Calculated properties

| Formula | Symmetry | Case | Method | Remark | Result |
|---|---|---|---|---|---|
| orthorhombic CoTaTe₅ | Cmcm, orthorhombic | two-dimensional (2D) nanosheet, number of layers: 1 | DFT-PBEsol | - | theoretical band-gap energy 0.0 eV |
| Sn₂V | - | (0001)-oriented film, ≈7 Å thick, Sn → Al substitution at the outermost Sn sites | DFT-PBEsol | doubtful | net magnetization 0.5 μB/atom |
| trigonal Ta₄Sr₅O₁₅ | P3̄m1, trigonal | - | DFT (LDA) | doubtful: it includes the strain energy of another functional's geometry | formation energy from the elements -3.6 eV atom⁻¹ |
| tetragonal Sc₂Ge(001) surface | P4/nmm, tetragonal | thickness t = 14.8 Å | DFT-r2SCAN | - | work function Φ 3.0 eV |
| tetragonal Ni₄Pd₃Pt(100) surface | I4/mmm, tetragonal | thickness t = 7.5 Å | DFT-r2SCAN | - | theoretical band-gap energy 0.0 eV |
| triclinic ordered Sn₀.₃₇₅Ge₀.₆₂₅Se₀.₁₂₅Te₀.₈₇₅ | P1, triclinic | - | DFT-HSE06 | - | theoretical largest energy gap near the Fermi level 0.586 eV; theoretical energy of the lowest unoccupied state relative to the highest occupied state 0.586 eV |
| trigonal Cd₂ZnBe₃Se₃Te₃(101̄0) surface | P31m, trigonal | thickness t = 12.2 Å | sX-LDA | - | theoretical minimum direct band gap 2.391 eV |
| Y2ScAg | P4/mmm | - | DFT-PBEsol | - | density of electronic states g(E) within roughly 0.2 eV on either side of the Fermi level 1.456 states/eV per atom; mean magnitude of the group velocity on the Fermi surface 2.321 10⁵ m/s; modulus of rigidity (Hill average) 23.26 GPa; Young's modulus E in the Hill approximation 61.37 GPa; stiffness matrix element C11 94.45 GPa; stiffness matrix element C12 28.29 GPa |
| Ba2Mg4Sn3Sb | P-4m2 | neutral Ba interstitial, 30-atom cell, from the pure elements | BEEF-vdW | doubtful: it includes the strain energy of another functional's geometry | E_f 3.2 eV |
| cubic AlCoRh₂ | Fm3̄m, cubic | - | DFT-r2SCAN | doubtful: the run may have ended in a false, metastable or unconverged electronic or spin state | density of electronic states g(E) within roughly 0.2 eV on either side of the Fermi level 0.972 states/eV per atom; mean magnitude of the group velocity on the Fermi surface 1.654 10⁵ m/s; degree of spin polarisation around EF -80.34 % |
| TiTa2Mo3 | P4/mmm | - | EAM (force field) | - | stiffness matrix element C44 99.53 GPa; polycrystalline Poisson's ratio ν (Hill average) 0.316; polycrystalline longitudinal sound velocity 5.242 km s⁻¹; transverse sound velocity vt of the polycrystalline aggregate 2.721 km s⁻¹; Debye characteristic temperature from elastic data 355.5 K |
| trigonal ordered PtSe₁.₆Te₀.₄ | P3̄m1, trigonal | - | BEEF-vdW | - | density of electronic states g(E) within roughly 0.4 eV on either side of the Fermi level 0.308 states/eV per atom |
| NiRuMo₂ | - | (100)-oriented film, ~8 Å slab cut parallel to {110} of the tetragonal parent structure, with Pt occupying the outermost Ni sites | BEEF-vdW | - | density of electronic states g(E) within roughly 0.2 eV on either side of the Fermi level 0.921 states/eV per atom |
| monoclinic TiZr₂S₆ | C2/m, monoclinic | - | HSE06+D3 | - | theoretical band-gap energy 1.4 eV |
| tetragonal TiHf₄N₄ | I4/m, tetragonal | - | DFT-PBEsol | - | average volume per atom 12 Å³ per atom |
| triclinic Ca₃SiO₄Br₂(110) surface | P1̄, triclinic | thickness t = 8.8 Å | DFT-r2SCAN | - | average nearest-neighbor distance 2.064 Å; slab thickness between the outermost nuclei 9.490 Å; shortest nearest-neighbor distance 1.587 Å |